{"formula": "cubic indium phosphide", "sg": "F-43m", "case": "Va_In center, charge -2, spin 1/2, about C3v symmetry, nucleus: P with 3 In at 2.51 to 2.53 Å, 4.0 Å from the atom with the most spin, mean of 3 alike", "xc": "DD-PBE0 on HSE06 geometries", "remark": "the isotropic part lacks core polarization", "isotropic hfcc a(³¹P) [MHz]": 40.6, "³¹P dipolar HFC A_dip (A∥ = A_iso + 2A_dip) [MHz]": 6.72}
{"formula": "zinc-blende GaP", "sg": "F-43m", "case": "vacancy of Ga, charge -1, spin 1, about C3v symmetry, nucleus: P with 3 Ga at 2.34 to 2.36 Å, with the most spin, mean of 3 alike", "xc": "r²SCAN on HSE06 geometries", "remark": "the isotropic part lacks core polarization", "isotropic hfcc a(³¹P) [MHz]": 254, "³¹P dipolar HFC A_dip (A∥ = A_iso + 2A_dip) [MHz]": 69.5}
{"formula": "beta-silicon nitride", "case": "C_N–P_Si complex, charge +1, spin 1/2, on the N site with 3 Si at a mean 1.73 Å, about Cs symmetry, nucleus: P with 3 N at 1.66 Å and 1 C at 1.74 Å, part of the defect, 1.74 Å from the atom with the most spin", "xc": "DFT-HSE06", "remark": "the isotropic part lacks core polarization", "isotropic hfcc a(³¹P) [MHz]": -91.2, "³¹P dipolar HFC A_dip (A∥ = A_iso + 2A_dip) [MHz]": 4.79}
{"formula": "α-quartz SiO2", "sg": "P3221", "case": "Ga on Si's site next to P on Si's site, charge -1, spin 1/2, about C1 symmetry, nucleus: P with 4 O at 1.54 to 1.70 Å, part of the defect and with the most spin", "xc": "DFT-HSE06", "remark": "this charge is never the stable one; the isotropic part lacks core polarization", "isotropic hfcc a(³¹P) [MHz]": 3148, "³¹P dipolar HFC A_dip (A∥ = A_iso + 2A_dip) [MHz]": 140}